GeHf6Sn2 (#189) by DFT (PBEsol) (remark: without LO-TO splitting) => highest optical phonon frequency at Γ 273 1/cm
AsCdGaS (#160) by PET-MAD-S 1.6 (machine-learned potential) (remark: without LO-TO splitting) => highest optical phonon frequency at Γ 301 1/cm
Bi4CdGa4S (#160) by DFT (PBEsol) (remark: without LO-TO splitting) => highest optical phonon frequency at Γ 302 1/cm
MgRh2Ni (I-4m2) by DFT (PBEsol) (remark: without LO-TO splitting) => highest optical phonon frequency at Γ 337 1/cm